Computed values

| compound | symmetry | method | calculated change of the functional's gap to the rock-salt form [eV] | change of volume to the rock-salt form [%] |
|---|---|---|---|---|
| γ-AgI | - | the relaxation of a second structure type (r2SCAN+rVV10) | -0.67 | -19.3 |
| zincblende MnSe | F-43m | the relaxation of a second structure type (r2SCAN) | -0.69 | -20.0 |
| B4 MgSe | - | the relaxation of a second structure type (r2SCAN) | -0.88 | -22.1 |
| B3 AgBr | - | the relaxation of a second structure type (r2SCAN) | -0.24 | -20.6 |
| wurtzite LiBr | P63mc | the relaxation of a second structure type (r2SCAN+rVV10) | 0.33 | -17.8 |
| FeN | F-43m | the relaxation of a second structure type (r2SCAN) | -0.13 | -14.0 |